Computed values

According to PET-MAD-S 1.6 (machine-learned potential), Al1 In4 N6 Sb1 (P3m1, No. 156) (remark: without LO-TO splitting) has a highest phonon wavenumber at q = 0 (without LO–TO splitting) of 748 cm-1.

According to PET-OMat-S+D3(BJ) (machine-learned potential), HfZrSe4 (I-4m2) (+1.5% uniaxial strain along [001]) (remark: without LO-TO splitting) has a highest phonon wavenumber at q = 0 (without LO–TO splitting) of 207 cm-1.

At the SevenNet-0+D3(BJ) (machine-learned potential) level, ordered K1.5Na0.5TeO4 (P-3m1, No. 164) (remark: without LO-TO splitting) shows a highest phonon wavenumber at q = 0 (without LO–TO splitting) of 824 cm-1.

At the GGA-PBE level, O4 Sn1 Zr1 (Cmmm, No. 65) (remark: without LO-TO splitting) shows a highest phonon wavenumber at q = 0 (without LO–TO splitting) of 722 cm-1.

According to RPBE, beta′-AuZn (remark: without LO-TO splitting) has a highest phonon wavenumber at q = 0 (without LO–TO splitting) of 121 cm-1.

According to GGA-PBEsol, GeSi2O6 (C2) (remark: without LO-TO splitting) has a highest phonon wavenumber at q = 0 (without LO–TO splitting) of 1098 cm-1.

According to PET-OMat-S+D3(BJ) (machine-learned potential), As2 In3 P1 (P6_3mc, No. 186) (remark: without LO-TO splitting) has a highest phonon wavenumber at q = 0 (without LO–TO splitting) of 312 cm-1.

At the GGA-PBEsol level, CdZnSe2 (P3m1) (remark: without LO-TO splitting) shows a highest phonon wavenumber at q = 0 (without LO–TO splitting) of 209 cm-1.